Relaxed structures from a DFT study of an Al vacancy near the interface of pseudomorphic Al0.25Ga0.75N on GaN(0001)

They can include metastable forms and reference structures, such as a clean host or a free molecule. Learned potentials proposed many of the starting structures, and made any amorphous part.

A periodic cell (Al19Ga140N160, charge +3), relaxed in r2SCAN:
319
Lattice="12.7344 0 0 0 11.0283 0 0 0 25.7721" pbc="T T T"
N 3.169 1.839 0.634
N 6.342 1.837 0.692
N 9.531 1.839 0.672
N 12.721 1.839 0.711
N 1.579 4.593 0.715
N 4.76 4.594 0.71
N 7.94 4.594 0.714
N 11.128 4.594 0.719
N 3.171 7.354 0.717
N 6.351 7.354 0.671
N 9.535 7.354 0.718
N 12.722 7.351 0.675
N 1.579 10.112 0.71
N 4.758 10.119 0.694
N 7.945 10.11 0.717
N 11.125 10.108 0.722
Ga 1.584 0.924 1.349
Ga 4.751 0.925 1.349
Ga 7.945 0.924 1.351
Ga 11.12 0.922 1.356
Ga 3.17 3.665 1.351
Ga 6.354 3.673 1.362
Ga 9.535 3.671 1.358
Ga 12.717 3.675 1.367
Ga 1.573 6.439 1.36
Ga 4.768 6.439 1.358
Ga 7.94 6.437 1.357
Ga 11.133 6.437 1.359
Ga 3.171 9.194 1.36
Ga 6.35 9.188 1.351
Ga 9.536 9.19 1.371
Ga 12.719 9.184 1.357
N 1.587 0.924 3.292
N 4.762 0.924 3.291
N 7.947 0.924 3.295
N 11.131 0.924 3.299
N 3.175 3.673 3.292
N 6.357 3.676 3.3
N 9.54 3.677 3.301
N 12.726 3.678 3.305
N 1.582 6.436 3.301
N 4.768 6.435 3.299
N 7.947 6.437 3.3
N 11.135 6.437 3.302
N 3.176 9.194 3.3
N 6.355 9.193 3.295
N 9.54 9.193 3.309
N 12.727 9.191 3.3
Ga 3.175 1.84 3.948
Ga 6.356 1.839 3.944
Ga 9.54 1.841 3.946
Ga 12.726 1.839 3.943
Ga 1.585 4.597 3.943
Ga 4.766 4.596 3.942
Ga 7.95 4.598 3.943
Ga 11.133 4.598 3.944
Ga 3.175 7.355 3.943
Ga 6.358 7.356 3.946
Ga 9.542 7.354 3.945
Ga 12.726 7.355 3.948
Ga 1.584 10.113 3.942
Ga 4.767 10.114 3.943
Ga 7.947 10.114 3.943
Ga 11.135 10.113 3.944
N 3.181 1.842 5.895
N 6.362 1.841 5.894
N 9.547 1.842 5.895
N 12.733 1.841 5.892
N 1.59 4.599 5.892
N 4.772 4.599 5.892
N 7.955 4.599 5.893
N 11.14 4.599 5.893
N 3.18 7.358 5.892
N 6.364 7.358 5.894
N 9.548 7.356 5.894
N 12.732 7.357 5.895
N 1.589 10.115 5.892
N 4.772 10.116 5.893
N 7.954 10.115 5.894
N 11.14 10.114 5.893
Ga 1.589 0.923 6.531
Ga 4.773 0.923 6.533
Ga 7.955 0.924 6.531
Ga 11.14 0.923 6.529
Ga 3.18 3.681 6.531
Ga 6.364 3.68 6.53
Ga 9.549 3.681 6.529
Ga 12.732 3.68 6.528
Ga 1.589 6.438 6.529
Ga 4.772 6.438 6.527
Ga 7.957 6.438 6.528
Ga 11.14 6.437 6.53
Ga 3.181 9.196 6.53
Ga 6.363 9.196 6.531
Ga 9.549 9.195 6.529
Ga 12.732 9.196 6.529
N 1.596 0.926 8.488
N 4.778 0.925 8.492
N 7.962 0.927 8.489
N 11.146 0.925 8.484
N 0.002 3.682 8.485
N 3.185 3.681 8.488
N 6.37 3.681 8.49
N 9.555 3.682 8.484
N 1.594 6.44 8.484
N 4.777 6.44 8.482
N 7.962 6.44 8.483
N 11.146 6.439 8.485
N 0.003 9.198 8.485
N 3.187 9.198 8.49
N 6.368 9.198 8.489
N 9.555 9.197 8.487
Ga 0.003 1.844 9.113
Ga 3.187 1.844 9.116
Ga 6.371 1.843 9.118
Ga 9.558 1.845 9.111
Ga 1.593 4.603 9.113
Ga 4.777 4.604 9.11
Ga 7.966 4.603 9.111
Ga 11.146 4.602 9.115
Ga 0.003 7.36 9.113
Ga 3.185 7.356 9.112
Ga 6.371 7.357 9.108
Ga 9.555 7.357 9.113
Ga 1.592 10.116 9.114
Ga 4.778 10.116 9.119
Ga 7.963 10.116 9.112
Ga 11.148 10.117 9.116
N 0.01 1.843 11.076
N 3.193 1.846 11.085
N 6.376 1.842 11.091
N 9.566 1.846 11.073
N 1.598 4.605 11.075
N 4.782 4.608 11.072
N 7.974 4.605 11.073
N 11.151 4.603 11.077
N 0.007 7.363 11.072
N 3.19 7.358 11.075
N 6.377 7.359 11.068
N 9.561 7.357 11.075
N 1.596 10.119 11.079
N 4.784 10.12 11.095
N 7.968 10.117 11.077
N 11.156 10.121 11.081
Ga 1.595 0.926 11.699
Ga 4.782 0.93 11.703
Ga 7.982 0.925 11.691
Ga 11.156 0.929 11.708
Ga 0.008 3.681 11.696
Ga 3.19 3.693 11.693
Ga 6.378 3.695 11.678
Ga 9.564 3.683 11.701
Ga 1.595 6.442 11.7
Ga 4.784 6.445 11.697
Ga 7.97 6.443 11.697
Ga 11.154 6.441 11.702
Ga 0.008 9.196 11.707
Ga 3.182 9.193 11.688
Ga 6.383 9.191 11.69
Ga 9.565 9.196 11.688
N 6.385 3.699 13.639
N 9.568 9.2 13.647
N 1.633 0.944 13.675
N 4.76 0.949 13.73
N 8.022 0.943 13.672
N 11.139 0.947 13.685
N 9.568 3.649 13.673
N 0.013 3.675 13.656
N 3.193 3.665 13.661
N 1.569 6.461 13.669
N 4.817 6.465 13.666
N 7.944 6.462 13.669
N 11.188 6.458 13.672
N 0.017 9.168 13.683
N 3.182 9.194 13.657
N 6.388 9.159 13.67
Al 3.164 1.879 14.226
Ga 6.426 1.873 14.212
Ga 4.787 10.075 14.22
Ga 0.023 1.845 14.296
Al 9.584 1.851 14.264
Ga 1.597 4.61 14.276
Ga 4.786 4.612 14.265
Ga 7.985 4.612 14.265
Ga 11.161 4.604 14.275
Ga 3.189 7.348 14.272
Al 0.011 7.362 14.263
Al 6.383 7.352 14.256
Ga 9.569 7.361 14.268
Ga 1.598 10.126 14.287
Ga 7.982 10.113 14.264
Ga 11.157 10.119 14.276
N 9.586 1.846 16.173
N 3.193 1.879 16.161
N 6.408 1.891 16.245
N 1.567 4.588 16.229
N 4.833 4.593 16.221
N 7.951 4.586 16.236
N 11.195 4.58 16.245
N 0.011 7.368 16.166
N 3.194 7.394 16.242
N 6.381 7.364 16.162
N 9.567 7.399 16.237
N 8.005 10.101 16.24
N 11.125 10.104 16.247
N 0.06 1.865 16.295
N 1.641 10.123 16.282
N 4.757 10.091 16.257
Ga 4.793 0.942 16.395
Ga 8.009 0.922 16.807
Ga 11.175 0.926 16.84
Al 0.024 3.686 16.841
Al 6.382 3.71 16.806
Ga 9.574 3.683 16.83
Ga 1.587 6.438 16.831
Ga 4.794 6.443 16.829
Ga 7.975 6.447 16.814
Ga 11.161 6.442 16.827
Ga 0.004 9.191 16.828
Al 3.181 9.183 16.822
Ga 6.399 9.183 16.81
Al 9.57 9.195 16.829
Ga 1.675 0.945 16.876
Ga 3.201 3.722 16.883
N 0.011 3.676 18.743
N 6.381 3.715 18.712
N 3.162 9.165 18.727
N 9.553 9.206 18.73
N 8.028 0.938 18.784
N 11.165 0.942 18.811
N 9.562 3.641 18.801
N 3.19 3.794 18.757
N 1.527 6.475 18.796
N 4.837 6.486 18.798
N 7.949 6.47 18.783
N 11.17 6.455 18.793
N 6.388 9.165 18.787
N 12.72 9.162 18.799
N 1.763 0.952 18.986
Al 9.618 1.851 19.401
Ga 1.615 4.587 19.372
Ga 4.746 4.595 19.375
Ga 8.002 4.644 19.402
Ga 11.159 4.605 19.407
Ga 3.164 7.275 19.395
Al 6.4 7.324 19.398
Al 12.713 7.348 19.401
Ga 9.566 7.372 19.405
Ga 7.986 10.107 19.42
Ga 11.133 10.113 19.418
Ga -0.001 1.896 19.468
Ga 6.685 2.05 19.482
Ga 4.754 9.753 19.498
Ga 1.571 9.988 19.461
N 2.992 1.229 19.62
N 3.015 1.416 20.885
N 9.516 1.838 21.284
N 6.333 1.878 21.325
N 12.7 7.341 21.29
N 6.37 7.354 21.284
N 12.67 1.884 21.396
N 1.524 4.575 21.353
N 4.803 4.582 21.35
N 7.908 4.572 21.353
N 11.156 4.573 21.363
N 3.169 7.375 21.355
N 9.536 7.389 21.361
N 1.578 10.026 21.384
N 4.732 10.046 21.357
N 7.978 10.091 21.364
N 11.085 10.09 21.369
Ga 4.773 0.878 21.891
Ga 1.433 0.843 21.984
Ga 7.971 0.902 21.999
Ga 11.079 0.913 22.001
Al 6.351 3.701 21.991
Ga 9.537 3.67 21.983
Al 12.7 3.683 22
Ga 3.16 3.953 22.034
Ga 7.953 6.432 21.987
Ga 11.121 6.426 21.987
Ga 1.541 6.464 21.982
Ga 4.79 6.472 21.981
Ga 12.67 9.145 22.004
Al 3.141 9.155 22.009
Ga 6.396 9.159 22.007
Al 9.538 9.18 21.987
N 4.697 0.947 23.825
N 1.605 0.937 23.891
N 7.965 0.94 23.924
N 11.079 0.936 23.937
N 3.164 3.635 23.897
N 9.531 3.634 23.925
N 6.351 3.673 23.857
N 12.712 3.678 23.875
N 1.539 6.452 23.925
N 4.796 6.451 23.922
N 7.906 6.451 23.927
N 11.158 6.452 23.931
N 12.709 9.146 23.938
N 3.164 9.183 23.87
N 6.348 9.152 23.93
N 9.529 9.189 23.867
Al 3.157 1.832 24.522
Ga 6.338 1.843 24.529
Ga 4.748 10.108 24.532
Al 9.528 1.842 24.563
Ga 12.703 1.847 24.551
Ga 1.544 4.599 24.562
Ga 4.783 4.598 24.558
Ga 7.945 4.594 24.552
Ga 11.12 4.596 24.556
Ga 3.167 7.348 24.558
Al 6.354 7.349 24.562
Al 12.711 7.348 24.564
Ga 9.534 7.356 24.554
Ga 1.572 10.096 24.552
Ga 7.95 10.104 24.558
Ga 11.113 10.104 24.561

A periodic cell (Al19Ga140N160, charge +3), relaxed in r2SCAN:
319
Lattice="12.7344 0 0 0 11.0283 0 0 0 25.7721" pbc="T T T"
N 3.18 1.841 0.638
N 0.001 1.841 0.698
N 6.361 1.841 0.709
N 9.544 1.84 0.663
N 1.59 4.596 0.698
N 4.767 4.593 0.693
N 7.949 4.596 0.707
N 11.138 4.598 0.712
N 3.179 7.36 0.707
N 6.361 7.355 0.659
N 9.545 7.356 0.709
N 12.731 7.357 0.666
N 1.592 10.119 0.694
N 4.771 10.114 0.709
N 7.955 10.111 0.705
N 11.137 10.111 0.71
Ga 1.595 0.927 1.347
Ga 11.133 0.925 1.348
Ga 3.179 3.671 1.347
Ga 1.582 6.44 1.349
Ga 4.776 6.438 1.345
Ga 7.949 6.439 1.349
Ga 12.732 9.19 1.347
Ga 4.763 0.927 1.35
Ga 7.962 0.921 1.353
Ga 6.36 3.682 1.361
Ga 9.544 3.672 1.351
Ga 12.73 3.68 1.357
Ga 11.143 6.441 1.352
Ga 3.177 9.194 1.362
Ga 6.367 9.184 1.352
Ga 9.547 9.191 1.361
N 1.594 0.922 3.29
N 4.77 0.922 3.292
N 7.959 0.921 3.296
N 11.141 0.923 3.292
N 0 3.677 3.297
N 3.182 3.673 3.29
N 6.364 3.677 3.3
N 9.549 3.675 3.295
N 1.589 6.434 3.292
N 4.775 6.433 3.29
N 7.955 6.435 3.294
N 11.144 6.436 3.297
N 0.002 9.191 3.292
N 3.182 9.192 3.3
N 6.365 9.189 3.295
N 9.55 9.192 3.302
Ga 0 1.839 3.94
Ga 3.182 1.839 3.947
Ga 6.366 1.838 3.941
Ga 9.551 1.839 3.945
Ga 1.592 4.596 3.941
Ga 4.772 4.596 3.942
Ga 7.958 4.597 3.941
Ga 11.141 4.597 3.94
Ga 0 7.354 3.944
Ga 3.183 7.351 3.94
Ga 6.365 7.351 3.944
Ga 9.55 7.352 3.942
Ga 1.591 10.112 3.942
Ga 4.775 10.111 3.942
Ga 7.958 10.11 3.943
Ga 11.144 10.111 3.94
N 0.004 1.837 5.891
N 3.186 1.838 5.895
N 6.369 1.837 5.892
N 9.554 1.837 5.894
N 1.595 4.594 5.892
N 4.776 4.594 5.892
N 7.961 4.594 5.892
N 11.146 4.594 5.892
N 0.004 7.352 5.894
N 3.186 7.351 5.891
N 6.368 7.35 5.893
N 9.553 7.351 5.893
N 1.595 10.11 5.893
N 4.777 10.109 5.892
N 7.961 10.108 5.893
N 11.146 10.109 5.891
Ga 1.594 0.918 6.532
Ga 4.778 0.918 6.532
Ga 7.962 0.918 6.53
Ga 11.147 0.918 6.53
Ga 0.003 3.675 6.531
Ga 3.185 3.676 6.532
Ga 6.369 3.675 6.53
Ga 9.553 3.676 6.53
Ga 1.595 6.432 6.532
Ga 4.776 6.432 6.531
Ga 7.961 6.432 6.53
Ga 11.146 6.432 6.53
Ga 0.003 9.19 6.531
Ga 3.186 9.189 6.531
Ga 6.37 9.189 6.53
Ga 9.555 9.189 6.529
N 1.598 0.916 8.49
N 4.781 0.915 8.489
N 7.965 0.916 8.486
N 11.151 0.917 8.487
N 0.006 3.674 8.491
N 3.188 3.673 8.49
N 6.371 3.674 8.489
N 9.556 3.674 8.487
N 1.598 6.43 8.49
N 4.779 6.429 8.489
N 7.964 6.43 8.486
N 11.149 6.431 8.487
N 0.007 9.188 8.488
N 3.188 9.186 8.491
N 6.372 9.186 8.487
N 9.558 9.188 8.488
Ga 0.007 1.835 9.12
Ga 3.19 1.835 9.117
Ga 6.375 1.835 9.116
Ga 9.558 1.835 9.114
Ga 1.598 4.593 9.121
Ga 4.779 4.592 9.12
Ga 7.965 4.592 9.117
Ga 11.147 4.594 9.118
Ga 3.189 7.348 9.122
Ga 6.372 7.347 9.115
Ga 9.557 7.348 9.115
Ga 0.006 7.35 9.117
Ga 1.597 10.107 9.12
Ga 4.782 10.104 9.117
Ga 7.965 10.106 9.114
Ga 11.151 10.107 9.117
N 0.013 1.833 11.087
N 3.195 1.833 11.083
N 6.379 1.832 11.081
N 9.563 1.833 11.076
N 1.603 4.592 11.09
N 4.778 4.59 11.087
N 7.966 4.59 11.082
N 11.15 4.593 11.084
N 3.191 7.346 11.09
N 6.373 7.343 11.078
N 9.559 7.344 11.079
N 0.011 7.35 11.081
N 1.601 10.109 11.088
N 4.787 10.102 11.083
N 7.966 10.104 11.079
N 11.158 10.107 11.083
Ga 1.604 0.917 11.709
Ga 4.789 0.912 11.696
Ga 7.974 0.913 11.7
Ga 11.153 0.916 11.706
Ga 0.007 3.674 11.699
Ga 3.191 3.668 11.71
Ga 6.374 3.671 11.697
Ga 9.558 3.67 11.704
Ga 1.598 6.43 11.712
Ga 4.784 6.427 11.711
Ga 7.966 6.427 11.704
Ga 11.153 6.432 11.706
Ga 0.012 9.186 11.71
Ga 3.192 9.187 11.7
Ga 6.379 9.179 11.702
Ga 9.562 9.184 11.69
N 9.568 9.183 13.648
N 1.643 0.938 13.697
N 4.769 0.922 13.673
N 8.008 0.928 13.674
N 11.132 0.934 13.683
N 3.19 3.625 13.698
N 9.557 3.637 13.676
N 0.009 3.674 13.668
N 6.367 3.668 13.666
N 1.572 6.443 13.693
N 4.81 6.435 13.692
N 7.937 6.44 13.676
N 11.186 6.451 13.678
N 6.381 9.139 13.677
N 0.022 9.157 13.691
N 3.193 9.189 13.671
Ga 0.014 1.837 14.277
Al 3.221 1.818 14.251
Ga 6.388 1.824 14.262
Al 9.567 1.835 14.259
Ga 1.599 4.59 14.279
Ga 4.776 4.582 14.286
Ga 7.965 4.587 14.276
Ga 11.144 4.598 14.271
Ga 3.194 7.349 14.282
Al 6.377 7.336 14.265
Ga 9.558 7.346 14.272
Al 0.01 7.352 14.271
Ga 1.606 10.115 14.287
Ga 4.799 10.098 14.265
Ga 7.976 10.097 14.266
Ga 11.155 10.104 14.273
N 3.265 1.795 16.191
N 9.576 1.834 16.165
N 6.399 1.852 16.246
N 7.917 4.558 16.249
N 11.171 4.583 16.242
N 6.367 7.321 16.172
N 0.016 7.363 16.181
N 9.553 7.378 16.241
N 4.779 10.072 16.248
N 8.011 10.073 16.234
N 11.13 10.089 16.246
N 0.035 1.879 16.277
N 4.776 4.543 16.296
N 1.576 4.563 16.281
N 3.193 7.397 16.261
N 1.647 10.135 16.298
Ga 8.005 0.897 16.819
Ga 11.153 0.915 16.82
Ga 1.654 0.976 16.801
Ga 3.164 3.601 16.802
Al 6.364 3.65 16.83
Ga 9.549 3.666 16.825
Al 12.719 3.691 16.829
Ga 1.598 6.445 16.826
Ga 4.778 6.42 16.835
Ga 7.961 6.417 16.833
Ga 11.151 6.444 16.83
Ga 6.404 9.15 16.823
Ga 0.017 9.2 16.835
Al 3.208 9.201 16.834
Al 9.569 9.177 16.825
Ga 4.854 0.873 16.851
N 6.311 3.587 18.732
N 12.683 3.719 18.731
N 9.579 9.181 18.724
N 3.24 9.258 18.737
N 8.013 0.908 18.783
N 11.122 0.941 18.792
N 9.531 3.634 18.792
N 4.778 6.386 18.808
N 7.915 6.418 18.798
N 1.575 6.479 18.798
N 11.183 6.483 18.796
N 6.393 9.114 18.786
N 0.057 9.222 18.808
N 1.803 1.244 18.917
N 3.006 3.343 18.917
Ga 6.318 1.709 19.323
Ga 4.867 10.2 19.327
Al 9.534 1.84 19.393
Ga 12.609 1.945 19.439
Ga 4.813 4.543 19.445
Ga 7.93 4.559 19.401
Ga 11.083 4.639 19.409
Ga 1.442 4.678 19.44
Al 6.363 7.32 19.395
Ga 3.207 7.379 19.412
Ga 9.538 7.354 19.401
Al 12.732 7.394 19.4
Ga 1.667 10.1 19.448
Ga 7.991 10.078 19.387
Ga 11.143 10.11 19.41
N 2.632 2.164 19.566
N 2.871 2.026 20.847
N 9.536 1.848 21.279
N 6.34 1.867 21.303
N 6.354 7.341 21.279
N 12.722 7.376 21.283
N 4.742 10.109 21.305
N 7.989 10.088 21.346
N 12.683 1.908 21.357
N 1.51 4.622 21.357
N 4.79 4.575 21.359
N 7.899 4.565 21.35
N 11.147 4.594 21.357
N 3.18 7.413 21.356
N 9.535 7.391 21.354
N 1.625 10.109 21.361
N 11.101 10.1 21.359
Ga 1.488 0.903 21.944
Ga 3.146 3.782 21.943
Ga 4.987 0.793 22.044
Ga 7.988 0.911 21.962
Ga 11.091 0.919 21.989
Al 6.357 3.668 21.969
Ga 9.53 3.677 21.979
Al 12.689 3.708 21.997
Ga 7.947 6.427 21.972
Ga 1.566 6.494 21.988
Ga 4.776 6.459 21.982
Ga 11.132 6.454 21.979
Al 3.189 9.205 21.973
Ga 6.394 9.152 21.961
Al 9.545 9.184 21.974
Ga 12.707 9.188 21.985
N 6.356 3.671 23.846
N 3.184 9.198 23.847
N 4.729 0.944 23.901
N 7.981 0.944 23.905
N 11.1 0.945 23.922
N 1.631 0.959 23.859
N 3.168 3.624 23.858
N 9.54 3.641 23.92
N 12.719 3.688 23.863
N 1.551 6.462 23.921
N 4.8 6.451 23.917
N 7.915 6.454 23.915
N 11.172 6.464 23.921
N 6.356 9.153 23.904
N 9.544 9.195 23.856
N 12.733 9.162 23.92
Al 3.17 1.847 24.529
Ga 12.72 1.857 24.538
Ga 1.57 4.601 24.537
Ga 4.775 4.591 24.53
Ga 7.947 4.599 24.541
Ga 11.128 4.607 24.549
Ga 3.178 7.361 24.546
Al 6.363 7.35 24.546
Ga 9.542 7.362 24.543
Ga 1.595 10.112 24.532
Ga 7.959 10.107 24.54
Ga 11.129 10.11 24.547
Al 9.542 1.846 24.551
Ga 6.38 1.861 24.557
Al 12.725 7.361 24.554
Ga 4.764 10.085 24.558

A periodic cell (Al19Ga140N160, charge +3), relaxed in r2SCAN:
319
Lattice="12.7344 0 0 0 11.0283 0 0 0 25.7721" pbc="T T T"
N 3.183 1.833 0.637
N 0.005 1.833 0.693
N 6.36 1.833 0.693
N 9.55 1.834 0.662
N 1.592 4.588 0.708
N 4.773 4.588 0.708
N 7.954 4.588 0.705
N 11.145 4.588 0.705
N 0.002 7.346 0.663
N 3.183 7.348 0.708
N 6.363 7.346 0.663
N 9.55 7.348 0.71
N 1.593 10.109 0.698
N 4.772 10.109 0.698
N 7.959 10.104 0.71
N 11.14 10.103 0.71
Ga 1.597 0.919 1.347
Ga 4.767 0.919 1.347
Ga 7.962 0.918 1.346
Ga 11.137 0.918 1.346
Ga 9.55 3.665 1.349
Ga 6.366 9.18 1.348
Ga 12.733 9.18 1.348
Ga 3.182 3.661 1.35
Ga 6.369 3.668 1.36
Ga 12.73 3.668 1.36
Ga 1.585 6.434 1.355
Ga 4.78 6.434 1.355
Ga 7.953 6.431 1.35
Ga 11.146 6.431 1.35
Ga 3.182 9.188 1.356
Ga 9.55 9.184 1.363
N 1.594 0.92 3.289
N 4.771 0.92 3.289
N 7.958 0.92 3.291
N 11.141 0.92 3.291
N -0.001 3.674 3.299
N 3.182 3.671 3.292
N 6.365 3.674 3.299
N 9.55 3.674 3.294
N 1.589 6.432 3.296
N 4.775 6.432 3.296
N 7.955 6.433 3.295
N 11.144 6.433 3.295
N 0.001 9.188 3.292
N 3.182 9.19 3.296
N 6.364 9.188 3.292
N 9.55 9.19 3.303
Ga -0.001 1.836 3.941
Ga 3.183 1.837 3.946
Ga 6.366 1.836 3.941
Ga 9.55 1.838 3.942
Ga 1.591 4.594 3.942
Ga 4.774 4.594 3.942
Ga 7.959 4.595 3.941
Ga 11.14 4.595 3.941
Ga 3.183 7.352 3.942
Ga 6.367 7.352 3.945
Ga 9.55 7.351 3.942
Ga 12.733 7.352 3.945
Ga 1.59 10.11 3.94
Ga 4.775 10.11 3.94
Ga 7.957 10.11 3.94
Ga 11.143 10.11 3.94
N -0.001 1.84 5.892
N 3.183 1.841 5.894
N 6.366 1.84 5.892
N 9.55 1.841 5.893
N 1.591 4.598 5.892
N 4.774 4.598 5.892
N 7.958 4.597 5.892
N 11.141 4.597 5.892
N -0.001 7.356 5.894
N 3.183 7.356 5.892
N 6.366 7.356 5.894
N 9.55 7.355 5.893
N 1.591 10.113 5.891
N 4.774 10.113 5.891
N 7.957 10.113 5.891
N 11.142 10.113 5.891
Ga 1.59 0.922 6.532
Ga 4.775 0.922 6.532
Ga 7.958 0.922 6.531
Ga 11.141 0.922 6.531
Ga 3.182 3.68 6.532
Ga 6.367 3.679 6.53
Ga 9.55 3.679 6.531
Ga 12.733 3.679 6.53
Ga 1.591 6.437 6.53
Ga 4.774 6.437 6.53
Ga 7.958 6.436 6.53
Ga 11.141 6.436 6.53
Ga -0.001 9.195 6.53
Ga 3.182 9.195 6.53
Ga 6.366 9.195 6.53
Ga 9.55 9.194 6.53
N 1.59 0.926 8.489
N 4.774 0.926 8.489
N 7.958 0.927 8.489
N 11.142 0.927 8.489
N 3.182 3.683 8.489
N 6.367 3.682 8.49
N 9.55 3.682 8.489
N 12.733 3.682 8.49
N 1.59 6.44 8.487
N 4.774 6.44 8.487
N 7.958 6.439 8.487
N 11.141 6.439 8.487
N -0.001 9.199 8.488
N 3.182 9.198 8.49
N 6.366 9.199 8.488
N 9.55 9.198 8.49
Ga 3.183 1.845 9.116
Ga 6.367 1.844 9.12
Ga 9.55 1.845 9.119
Ga 12.733 1.844 9.12
Ga 1.59 4.603 9.116
Ga 4.775 4.603 9.116
Ga 7.959 4.602 9.119
Ga 11.14 4.602 9.119
Ga 3.183 7.359 9.116
Ga 6.367 7.36 9.114
Ga 9.55 7.358 9.117
Ga 12.732 7.36 9.114
Ga 1.589 10.118 9.118
Ga 4.776 10.118 9.118
Ga 7.957 10.118 9.119
Ga 11.142 10.118 9.119
N 0 1.845 11.088
N 6.365 1.845 11.088
N 9.55 1.847 11.083
N 3.183 1.85 11.082
N 1.589 4.607 11.082
N 4.776 4.608 11.082
N 7.96 4.604 11.085
N 11.14 4.604 11.085
N 3.183 7.362 11.082
N 6.368 7.365 11.076
N 9.55 7.359 11.081
N 12.732 7.365 11.076
N 1.589 10.124 11.086
N 4.776 10.124 11.086
N 7.956 10.123 11.085
N 11.144 10.123 11.085
Ga 1.593 0.932 11.708
Ga 4.772 0.932 11.708
Ga 7.959 0.931 11.713
Ga 11.14 0.931 11.713
Ga 3.182 3.691 11.695
Ga 6.367 3.685 11.699
Ga 9.55 3.684 11.711
Ga 12.732 3.685 11.699
Ga 1.587 6.447 11.7
Ga 4.778 6.447 11.7
Ga 7.957 6.443 11.705
Ga 11.142 6.443 11.705
Ga 3.182 9.203 11.695
Ga 6.367 9.201 11.706
Ga 9.55 9.2 11.694
Ga 12.733 9.201 11.706
N 1.63 0.956 13.696
N 4.735 0.956 13.696
N 7.983 0.953 13.694
N 11.116 0.953 13.694
N 0.002 3.682 13.669
N 3.182 3.668 13.671
N 6.363 3.682 13.669
N 9.55 3.651 13.686
N 1.558 6.467 13.674
N 4.807 6.468 13.674
N 7.926 6.46 13.678
N 11.173 6.461 13.678
N 0.002 9.173 13.684
N 3.182 9.208 13.662
N 6.362 9.174 13.684
N 9.549 9.203 13.654
Ga 0.005 1.846 14.287
Ga 6.36 1.846 14.287
Al 3.183 1.881 14.25
Al 9.55 1.851 14.277
Ga 1.591 4.616 14.263
Ga 4.774 4.616 14.263
Ga 7.958 4.606 14.279
Ga 11.141 4.606 14.279
Ga 3.183 7.364 14.263
Al 6.369 7.367 14.26
Ga 9.55 7.363 14.273
Al 12.73 7.367 14.26
Ga 1.592 10.125 14.275
Ga 4.773 10.125 14.275
Ga 7.961 10.121 14.276
Ga 11.139 10.121 14.276
N 9.55 1.843 16.188
N 3.183 1.93 16.189
N 1.559 4.608 16.247
N 4.806 4.609 16.247
N 3.183 7.405 16.232
N 6.37 7.375 16.165
N 9.55 7.395 16.243
N 12.73 7.375 16.165
N 7.99 10.105 16.249
N 11.11 10.105 16.249
N 0.037 1.868 16.299
N 6.328 1.868 16.298
N 7.918 4.577 16.254
N 11.181 4.578 16.254
N 1.632 10.123 16.274
N 4.733 10.123 16.274
Ga 1.664 0.948 16.801
Ga 4.701 0.948 16.802
Ga 7.956 0.927 16.838
Ga 11.143 0.926 16.838
Al 0.012 3.688 16.831
Al 6.353 3.688 16.831
Ga 9.55 3.68 16.837
Ga 7.954 6.445 16.826
Ga 11.145 6.445 16.826
Ga 1.579 6.473 16.82
Ga 4.786 6.473 16.82
Al 3.182 9.19 16.824
Ga 6.374 9.201 16.821
Al 9.55 9.197 16.831
Ga 12.725 9.201 16.821
Ga 3.183 3.763 16.857
N 0.077 3.677 18.733
N 6.288 3.677 18.733
N 3.182 9.153 18.726
N 9.549 9.201 18.732
N 7.942 0.95 18.811
N 11.158 0.949 18.811
N 9.55 3.64 18.802
N 1.554 6.469 18.785
N 4.811 6.469 18.785
N 7.924 6.451 18.79
N 11.175 6.45 18.79
N 6.367 9.164 18.793
N 12.732 9.163 18.793
N 1.974 0.945 18.917
N 4.392 0.947 18.917
Ga 1.705 4.601 19.326
Ga 4.66 4.601 19.326
Al 9.55 1.845 19.401
Ga 6.369 1.905 19.447
Ga 12.73 1.906 19.448
Ga 7.941 4.601 19.4
Ga 11.158 4.601 19.4
Ga 3.183 7.32 19.398
Al 6.377 7.338 19.394
Al 12.722 7.338 19.395
Ga 9.55 7.357 19.4
Ga 1.606 9.96 19.439
Ga 4.759 9.96 19.439
Ga 7.968 10.108 19.413
Ga 11.131 10.107 19.413
N 3.183 1.205 19.564
N 3.183 1.483 20.849
N 9.55 1.828 21.283
N 1.572 4.554 21.305
N 4.793 4.554 21.305
N 7.916 4.561 21.349
N 11.183 4.561 21.349
N 6.375 7.336 21.28
N 12.725 7.335 21.28
N 0.003 1.865 21.359
N 6.362 1.865 21.36
N 3.182 7.369 21.352
N 9.55 7.378 21.354
N 1.617 10.034 21.357
N 4.748 10.035 21.357
N 7.992 10.081 21.361
N 11.107 10.081 21.361
Ga 1.517 0.843 21.941
Ga 4.848 0.843 21.941
Ga 7.987 0.905 21.983
Ga 11.113 0.904 21.983
Al 6.366 3.673 21.969
Ga 9.55 3.661 21.97
Al 12.733 3.673 21.969
Ga 3.182 3.912 22.039
Ga 7.962 6.421 21.976
Ga 11.137 6.421 21.976
Ga 1.567 6.455 21.968
Ga 4.798 6.455 21.968
Ga 6.401 9.148 21.99
Ga 12.698 9.148 21.99
Al 3.182 9.152 21.998
Al 9.549 9.174 21.978
N 0.003 3.671 23.845
N 6.361 3.671 23.845
N 1.643 0.935 23.858
N 4.722 0.935 23.858
N 7.989 0.933 23.918
N 11.11 0.933 23.918
N 3.182 3.623 23.899
N 9.55 3.628 23.913
N 1.555 6.437 23.909
N 4.809 6.438 23.909
N 7.923 6.445 23.918
N 11.176 6.445 23.918
N -0.001 9.141 23.923
N 6.365 9.141 23.923
N 3.182 9.173 23.863
N 9.549 9.183 23.859
Al 3.183 1.822 24.529
Ga 6.367 1.84 24.529
Al 9.55 1.835 24.549
Ga 12.733 1.84 24.529
Ga 7.959 4.587 24.54
Ga 11.14 4.587 24.539
Ga 3.183 7.338 24.547
Ga 9.55 7.35 24.544
Ga 1.596 10.091 24.538
Ga 4.769 10.091 24.538
Ga 7.966 10.099 24.548
Ga 11.133 10.098 24.548
Ga 1.562 4.59 24.557
Ga 4.803 4.59 24.557
Al 6.371 7.342 24.552
Al 12.729 7.341 24.551
